Simulation summary

We ran DFT-r2SCAN on half-Heusler LuPtBi and found that its lowest optical phonon at the zone centre (negative if imaginary) is 117.7 cm⁻¹.

When Mo2 W1 (#69) (+0.75% biaxial strain in the (001) plane) is calculated with DFT-PBE, the lowest optical phonon at the zone centre (negative if imaginary) is 128.1 cm⁻¹.

When Ba1 Bi1 Cl1 O2 (#63) (-2% biaxial strain in the (001) plane) is calculated with PET-OMat-S (machine-learned potential), the lowest optical phonon at the zone centre (negative if imaginary) is 72.88 cm⁻¹.

We ran DFT (LDA) on Hg3ZnTe4 (P-4m2) and found that its lowest optical phonon at the zone centre (negative if imaginary) is 21.09 cm⁻¹.

We ran DFT (LDA) on Cd1 Hg1 Mg1 Se3 (#156) and found that its lowest optical phonon at the zone centre (negative if imaginary) is 23.36 cm⁻¹.

When KMgSb (P4/nmm) is calculated with PBEsol+D3(BJ), the lowest optical phonon at the zone centre (negative if imaginary) is 77.45 cm⁻¹.

When ordered Ga0.5Al0.5P0.25Sb0.75 (#6) (+1.5% biaxial strain in the (001) plane) is calculated with MACE-MPA-0+D3(BJ) (machine-learned potential), the lowest optical phonon at the zone centre (negative if imaginary) is 51.63 cm⁻¹.

When Ge4SeTe3 (P4/mmm) is calculated with MACE-MPA-0 (machine-learned potential), the lowest optical phonon at the zone centre (negative if imaginary) is -99.14 cm⁻¹.